rev-vdW-DF2 run on SiH3CH3* dissociation into SiH2CH3* and H* on Si-terminated NbSi2(10-12) with 16.9 preadsorbed Nb atoms per nm², 1.53 nm² cell (remark: this method missed its lab check on clean surfaces' barriers; the surface itself rearranges; the layer rearranges into a lower form than its reference; the layer is metastable; no saddle, as the path falls straight to the products) finished: energy of the proposed path's top relative to the gas-phase reactant = -2.13 eV
DFT-r2SCAN run on 2H-molybdenum disulphide, defect pair of W replacing Mo and C replacing S (WMo–CS), 2H polytype, at the measured lattice, charge 0, Cs symmetry, local vibrational mode: the 3rd highest of 3 finished: share of the mode's kinetic energy (on the defect's C) = 0.86, share of the mode's kinetic energy (on a Mo 2.02 Å from the defect's C, the higher in share of 2 such) = 0.05, share of the mode's kinetic energy (on a Mo 2.02 Å from the defect's C, the lower in share of 2 such) = 0.04, angle of the motion from the c axis (for the defect's C) = 13 degrees
DFT-r2SCAN run on AlAs (F-43m), in uniaxial strain normal to (100), lateral lattice held finished: longitudinal modulus (at small strain) = 117 GPa
r²SCAN on HSE06 geometries run on alpha-aluminum oxide (R-3c, rhombohedral), defect pair of Zn replacing Al and Si replacing Al (ZnAl–SiAl), charge -1, spin 1/2, about C1 symmetry, nucleus: O with 3 Al at 1.79 to 1.91 Å, 2.36 Å from the atom with the most spin (remark: this charge is never the stable one) finished: quadrupole coupling eQVzz/h of ¹⁷O = 2.43 MHz, net spin on the atom (in its Voronoi cell) = 0.098 electrons
harmonic transition-state theory on rev-vdW-DF2 run on the reaction Al(CH3)3F* → Al(CH3)2F* + CH3* on Al-terminated D023-ZrAl3(110) (remark: this method missed its lab check on barriers; no saddle was found on the path) finished: log10 of the forward rate constant in s⁻¹ (200 °C) = 10.3, log10 of the forward rate constant in s⁻¹ (300 °C) = 10.9, log10 of the forward rate constant in s⁻¹ (400 °C) = 11.3, log10 of the backward rate constant in s⁻¹ (300 °C, per site at unit coverages) = 6.7
r²SCAN+rVV10 run on (001)-oriented polar orthorhombic Hf0.5Zr0.5O2 (space group Pca2_1) between short-circuited titanium-terminated TiN(111) electrodes, 8 cation planes thick, ordered alloy, rock-salt TiN strained to fit the film, abrupt single-domain model, polarization counted from cubic fluorite, with Y in place of all the outermost cations and 1/2 O removed for each outermost cation at its top interface, polarized away from the top interface, planes counted from the interface that the polarization points away from (remark: not checked against measurements; the film became distorted at an interface) finished: mean cation Bader charge in cation plane 1 = 2.05 e, mean cation Bader charge in cation plane 2 = 2.65 e, mean cation Bader charge in cation plane 3 = 2.67 e, mean cation Bader charge in cation plane 4 = 2.67 e, mean cation Bader charge in cation plane 5 = 2.67 e, mean cation Bader charge in cation plane 6 = 2.65 e
DFT-HSE06 run on 4H-silicon carbide (P6_3mc, hexagonal), defect pair of Mg replacing Si and Cl replacing C (MgSi–ClC), 4H polytype, charge 0, spin 1/2, on the hexagonal site of C and the quasi-cubic site of Si, about C1 symmetry, nucleus: C with 4 Si at 1.88 to 1.90 Å, 4.39 Å from the atom with the most spin finished: principal ¹³C hyperfine value (smallest in size) = 22.5 MHz, principal ¹³C hyperfine value (middle in size) = 22.6 MHz, principal ¹³C hyperfine value (largest in size) = 27.1 MHz, core-polarization part of the isotropic ¹³C hyperfine coupling = -1.04 MHz
r²SCAN+rVV10 run on Ti(NMe2)4 adsorbed on bare bixbyite In2O3(111), coverage 0.56 per nm², intact (remark: not checked against measurements) finished: adsorption energy (negative if bound) = -2.82 eV
DFT-r2SCAN run on wurtzite ZnO with Se on 2.08% of the anion sites, stress-free, Zn48O47Se cell, uniform polarization reversal through the layered hexagonal structure (remark: not checked against measurements) finished: switching barrier = 129.5 meV per formula unit, energy of the reversed state relative to the start, with the dopants left in place = 0.0 meV per formula unit, spontaneous polarization (half the charge switched along c) = 84.1 μC/cm²
DFT-HSE06 run on beta-Ga2O3 (C2/m), Mo on Ga's site, charge +2, spin 1/2, on the Ga site with 6 O at a mean 2.00 Å, about Cs symmetry, nucleus: O with 3 Ga at 1.91 to 2.11 Å and 1 Mo at 2.09 Å, 2.09 Å from the atom with the most spin, mean of 2 alike finished: isotropic ¹⁷O hyperfine coupling a = -0.03 MHz, axial ¹⁷O hyperfine coupling b (A∥ = a + 2b) = -3.45 MHz, quadrupole coupling eQVzz/h of ¹⁷O = -2.20 MHz, field-gradient asymmetry η = 0.28, net spin on the atom (in its Voronoi cell) = 0.029 electrons, net p spin on the atom (in its PAW sphere) = 0.008 electrons
DFT-HSE06 run on interstitial Ga near the interface of amorphous Al2O3 on amorphous InGaZn4O7, 0.2 Å into the amorphous Al2O3 from interface 1, bonded to 4 O at charge +3, bonded to 3 O + 2 Zn at charge +1 (remark: one site in one model; one charge is only metastable; includes a wider rearrangement of the stack; the defect moves or rebonds away from this site; not converged with the cell's size; its depth differs with its charge; this method missed its lab check) finished: transition level above valence band of amorphous Al2O3 (+3/+1) = 2.35 eV, transition level below conduction band of amorphous Al2O3 (+3/+1) = 3.09 eV
r²SCAN+rVV10//rev-vdW-DF2 run on solid Fe(C5H7O3)3 (C5H7O3 has SMILES COC(=O)C=C(C)[O-]), molecular crystal, space group P-1, 2 formula units per primitive cell, hypothetical packing copied from the Al analogue (remark: the same calculation in rev-vdW-DF2 missed its lab check on differences between like compounds) finished: static sublimation energy (no vibrations) = 149.2 kJ/mol, sublimation enthalpy at 298 K = 144.6 kJ/mol
HSE06 on r²SCAN geometries run on amorphous oxide of In and Ga in the atomic ratio 1:5, Ga atom (with a share of the trapped electrons; neighbours O at 1.91, 1.94 and 1.95 Å; nearest metal Ga at 2.43 Å; 1.55 Å from the defect) at an O vacancy with one H 2.9 Å away (charge -1; as H on metal; the missing O was bonded to 4 Ga; the metals nearest to the vacant site are Ga at 1.4 Å, Ga at 1.5 Å, Ga at 2.4 Å, Ga at 3.5 Å and Ga at 3.8 Å) (remark: such values missed their lab check; a learned potential made the glass; metals trap two of the electrons, and in HSE06 such forms are almost never as stable as charge +1) finished: quadrupole coupling C_Q of ⁷¹Ga = -26.1 MHz, field-gradient asymmetry η = 0.07
PBEsol ΔSCF on r²SCAN geometries run on germanium-I, defect pair of substitutional Sb and substitutional Al (SbGe–AlGe), at the measured lattice, charge 0, atom: Ge with 1 Al at 2.43 Å and 3 Ge at 2.44 Å, 2.4 Å from the defect (remark: such values missed their lab check; one k-point can split like atoms by about 0.3 eV) finished: core-level Ge 2p binding-energy shift (relative to the perfect crystal) = -0.34 eV
rev-vdW-DF2//r²SCAN+rVV10 run on Si(100)-(2×1), with one H on each dimer atom, etch step (*Si)SiCl3 + Cl(g) → *Si• + SiCl4(g) (Cl• breaking the last Si-Si back bond; once the site has reacted with 2 HCl), 1.18 nm² cell (remark: r2SCAN+rVV10 missed its lab check on barriers; a barrierless path may exist; semilocal DFT tends to lower or remove radicals' barriers; the path was followed in a higher electronic state; without the halogen atom's spin-orbit coupling) finished: transition-state energy (relative to the separated reactants) = -0.28 eV
binary-encounter-Bethe (BEB) theory on G0W0 levels//ωB97X-D3(BJ) run on gaseous SiEtCl2, name: dichloro(ethyl)silicon (remark: this method missed its lab check) finished: peak total electron-impact ionization cross section = 16.0 Å²